Q: What does r2SCAN+rVV10 give for the reaction [C11H19O2]* + Ru(tmm)(CO)3 → [C11H19O2]Ru(tmm)(CO)2* + CO (Ru(tmm)(CO)3 = tricarbonyl(trimethylenemethane)ruthenium) at a full inhibitor layer of 2,2,6,6-tetramethyl-3,5-heptanedione (enol) (bound by Hthd + NH2* → C11H19O2* + NH3; 1.7 per nm²) on amorphous Si3N4 surface with 4.3 NH2 nm⁻² and 4.3 NH nm⁻² (1.16 nm² periodic slab model) (remark: not checked against measurements; an unconfirmed saddle; its edge-sharing tetrahedra may be unusually reactive; one patch of a glass that a learned potential made; the slab has a lower form)?
A: The transition-state energy (relative to the separated reactants) is 2.06 eV and the activation barrier (from the adsorbed state) is 2.58 eV.

Q: What does r2SCAN+rVV10 give for charge-compensated Gd/Sc co-doped polar orthorhombic ZrO2 (Pca2_1) with Gd on 6.25% and Sc on 6.25% of cation sites and vacancies on 3.12% of O sites (zero stress, single Zr28Gd2Sc2O62 SQS cell, homogeneous polarization switching with polar and spacer layers interchanged) (remark: this method missed its lab check; a more distorted form of the stress-free polar phase is lower; real films switch at far lower fields)?
A: The intrinsic coercive field from the path's steepest slope (forward) is 5.2 MV/cm and the intrinsic coercive field from the path's steepest slope (backward) is 3.1 MV/cm.

Task: estimate the rev-vdW-DF2//r2SCAN+rVV10 result for the reaction SnCl2(g) + H* → SnHCl2* (insertion in a surface bond) at a surface Ge atom next to Ge on H-terminated Si(001)-(2×1) (computational cell spanning 2.36 nm^2) (remark: not checked against measurements).
Answer: activation barrier (from the adsorbed state) 1.36 eV, transition-state energy (relative to the separated reactants) 0.74 eV, reverse barrier 1.19 eV and overall barrier (largest rise from any state to a later one) 1.36 eV

Task: estimate the r2SCAN + T-matrix and Boltzmann transport result for indium-site zinc in bixbyite indium oxide (space group Ia-3) (In site with C2 symmetry, charge state -1, free-carrier scattering neglected, defect concentration 1 × 10²⁰ cm⁻³) (remark: this method missed its lab check on dopants that give free carriers).
Answer: lattice thermal conductivity at 300 K (with only the defect's mass change) 13.2 W/(m K)

Task: estimate the rev-vdW-DF2//r2SCAN+rVV10 result for the reaction Al* + PMe3(g) → Al(PMe3)* at a top Al atom (originally bonded to 5 F) on α-AlF3(11-20) slab (in-plane supercell area: 1.39 nm2) (remark: not checked against measurements).
Answer: reaction energy of the ligand's uptake -1.57 eV

Task: estimate the ωB97X-D3(BJ) result for gaseous RhHCl (name: chlorohydridorhodium).
Answer: zero-point energy 0.201 eV

Task: estimate the HSE06 result for polar o-HfO2 co-doped on the cation sublattice with Sc (12.5%) and Nb (12.5%) (relaxed lattice parameters and positions (zero stress), one Hf24Sc4Nb4O64 SQS, no configurational averaging) (remark: not checked against measurements).
Answer: mean optical permittivity 4.59

Q: What does HSE06 give for an interstitial O2 in amorphous InGaZnO_x (In:Ga:Zn = 2:1:1) (at a site next to a void, relaxing in charge state 0 to triplet O2 with one O–Zn bond of 2.43 Å and the other O not bonded to any metal) (remark: a learned potential made the glass; not checked against measurements, and a related check on crystals missed; one site in one model)?
A: The effective correlation energy U is -0.72 eV.

Task: estimate the HSE06 on r2SCAN+rVV10 geometries result for a freestanding ZrO2 membrane with (101) faces and 6 cation layers, derived from the polar oIII polymorph (Pca2_1) (P along c, adsorption of 1 OH⁻ on the P+ surface and 1 H⁺ on the P− surface per 37 Å²) (remark: not checked against measurements; sensitive to the arrangement of H).
Answer: vacuum level at the polarization's positive face minus that at its negative face 0.03 eV and change in ionisation energy from the bare film (from the bulk band edge, mean of both faces) -0.33 eV

Q: What does r2SCAN give for a-InGaZnO (In:Ga:Zn = 1:3:2) with one O atom replaced by N (on a threefold-coordinated O site with Ga (1.84, 1.85 Å) and Zn (1.99 Å) neighbors in the pristine host) (remark: a learned potential made the glass; not checked against measurements, and a related check on crystals missed; a single hole may be bound too weakly; one site in one model)?
A: The transition level below conduction band (+1/0) is 1.10 eV, the transition level below conduction band (0/-1) is 0.65 eV, the transition level above valence band (+1/0) is 0.54 eV and the transition level above valence band (0/-1) is 0.99 eV.

Q: What does LAK on r2SCAN geometries give for a Zn atom (bonded to 5 O; to 4 O without the defect; 3.83 Å from the defect) at an O vacancy holding two H (charge 0; as two H on metals; the missing O was bonded to 3 In and 1 Zn; nearest metals In at 2.1 Å, In at 2.3 Å, Zn at 2.3 Å, In at 2.4 Å and Zn at 2.9 Å) in glassy InGaZnO4 (remark: such values missed their lab check; a learned potential made the glass; includes a lasting rearrangement of the glass)?
A: The quadrupole coupling C_Q of ⁶⁷Zn is -23.3 MHz.

Q: What does rev-vdW-DF2//r2SCAN+rVV10 give for the reaction Ga(CH3)3(g) → Ga(CH3)2* + CH3* (dissociative adsorption; Ga(CH3)2 goes to the N atom and CH3 to the Ga atom) at two bonded surface atoms (bare Ga and bare N) on In-substituted bare GaN(10-10) (single In, nearest same-type top-layer site not bonded to the reaction site) (1.32 nm² simulation cell) (remark: r2SCAN+rVV10 missed its lab check on barriers)?
A: The activation barrier (from the adsorbed state) is 0.04 eV, the transition-state energy (relative to the separated reactants) is -1.33 eV and the reverse barrier is 0.90 eV.

Task: estimate the r2SCAN-D4/SMD//B3LYP-D4 with no outer waters and a literature proton hydration energy result for the aqueous equilibrium [Zr(OH)4(H2O)2] + NCS⁻ + H⁺ ⇌ [Zr(NCS)(OH)3(H2O)2] + H2O (ligand, in any protonation state: thiocyanate) (remark: not checked against measurements, and ωB97M-V/SMD's mean absolute error on binding constants is 8.1 log units).
Answer: log10 of the equilibrium constant at 25 °C 10.5

Task: estimate the LDA result for wurtzite ZnO with 50% Mg on the cation sublattice, the Mg atoms occupying only every other basal plane (no applied stress or strain, modeled with a Zn24Mg24O48 cell) (remark: not checked against measurements).
Answer: longitudinal sound speed along c at open circuit 7.03 km/s

Task: estimate the RPBE//r2SCAN+rVV10 result for the etch reaction SrF2(s) + H2(g) → SrHF(g) + HF(g) of bulk crystalline SrF2 (space group Fm-3m) (remark: only r2SCAN+rVV10 has a lab check's verdict).
Answer: overall reaction energy per atom removed 5.43 eV

Task: estimate the rev-vdW-DF2 result for atomic silicon adsorbed as a layer on Rh(111) (periodic surface cell of 1.01 square nanometres).
Answer: work function (13.9 per nm²) 4.93 eV, mean Bader charge per adsorbate (13.9 per nm²) 0.42 e, work function (15.9 per nm²) 5.14 eV and mean Bader charge per adsorbate (15.9 per nm²) 0.39 e

Task: estimate the B2GP-PLYP-D3(BJ)//ωB97X-D3(BJ) result for the gas-phase dissociative electron attachment e⁻ + MoCl4(PMe3) → MoCl3(PMe3) + Cl⁻ (remark: not checked against measurements; a ground state's spin is unsure).
Answer: thermochemical threshold energy at 0 K -0.04 eV

Q: What does transition-state theory on optB88-vdW//r2SCAN+rVV10 give for the reaction [C4H9O3P]H* + Hf(NMe2)4 → [C4H9O3P]Hf(NMe2)3* + HNMe2 (Hf(NMe2)4 = tetrakis(dimethylamido)hafnium) at a full inhibitor layer of butylphosphonic acid (bound by BuPO3H2 + OH* → PC4H10O3* + H2O; 4.7 per nm²) on amorphous Ta2O5 with 4.7 OH per nm² (1.27 nm² cell, gas at 10 Pa) (remark: not checked against measurements; an unconfirmed saddle; one patch of a glass that a learned potential made; the slab has a lower form; with estimated vibrations)?
A: The Arrhenius activation energy of the reaction from the adsorbed state (250 °C) is 0.98 eV, the log10 of the rate constant of the reaction from the adsorbed state in s⁻¹ (250 °C) is 1.4 and the log10 of the reaction probability per collision (250 °C) is -10.5.

Task: estimate the r2SCAN+rVV10 result for the reaction Al-O + HBr → Al-Br + H-O of one molecule with one Al-O bond in Al2O3 with an amorphous structure (product side, one reacting bond of 1.77 Å picked for a low-energy TS, attacked Al centre bearing 4 O, departing O bearing 3 Al at 91° and 138° to the reacting bond) (remark: a learned potential made the glass; other bonds change too; the molecule falls apart with no barrier; the attacked bond doesn't fully break).
Answer: Bader charge of the attacked Al 2.50 e, Bader charge of the leaving O -1.51 e, Bader charge of the molecule's Br -0.79 e and Bader charge of the transferred H 0.62 e

Task: estimate the r2SCAN+rVV10 result for MoCl5 adsorbed on a full inhibitor layer of thiophene (bound by thiophene → C4H3S* + ½ H2; 3.9 per nm²), less one molecule per cell, on bare TiN(100) slab (1.78 nm² periodic slab model) (remark: not checked against measurements; its electronic state is in doubt).
Answer: molecular adsorption energy (negative if bound) -3.98 eV

Task: estimate the r2SCAN+rVV10 result for the reaction Al-O + H2O → Al-OH + H-O of one molecule with one Al-O bond in MgAl2O4 with an amorphous structure (one typical scissile bond of 1.91 Å, first coordination shell of the attacked Al: 6 O, of the leaving O: 3 Al, 1 Mg at 91°, 95° and 166° from the bond) (remark: barely checked against measurements; a learned potential made the glass; other bonds change too; probably about 0.2 eV too low, to judge by coupled cluster on molecules; the search is unsure in glasses with a metal).
Answer: transition-state energy (relative to the free gas and the empty glass) 2.05 eV

Q: What does PBEsol give for rutile-phase TiO2 ((110) film strained 50% of the way to the lattice of IrO2, space group Cmm2) (remark: not checked against measurements)?
A: The lowest zone-center optical phonon (24-atom cell, no LO-TO splitting) is 60 cm-1 and the highest zone-center optical phonon (24-atom cell, no LO-TO splitting) is 812 cm-1.

Q: What does r2SCAN give for the (33-64) twin grain boundary in WC-structure TaN (remark: not checked against measurements; a lower structure may exist)?
A: The work of separation to the crystal's plain, relaxed faces is 3.40 J/m².

Task: estimate the rev-vdW-DF2 on r2SCAN+rVV10 geometries result for one Cu atom on free-standing pristine monolayer MoS2 in the 1H phase, under 2% biaxial tension (remark: the same calculation in r2SCAN+rVV10 missed its lab check).
Answer: binding energy (at its deepest site, against the free atom, positive if bound) 1.42 eV and energy relative to the free atom (at the transition state for passing through) 1.84 eV